DFT results

free-standing (111) slab of polar orthorhombic (Pca21) ZrO$_{2}$ with 5 cation layers, polar axis c, with 4 H2O taken up on each face per 46 Å² cell | r2SCAN+rVV10 (remark: not checked against measurements) | mean bond length of O bound to 3 cations (at the polarization's positive face): 2.12 Å | mean Bader charge of O bound to 3 cations (at the polarization's positive face): -1.32 e | mean bond length of O bound to 4 cations (at the polarization's positive face): 2.21 Å | mean Bader charge of O bound to 4 cations (at the polarization's positive face): -1.35 e | mean bond length of OH bound to 1 cation (at the polarization's positive face): 2.14 Å | mean Bader charge of OH bound to 1 cation (at the polarization's positive face): -0.71 e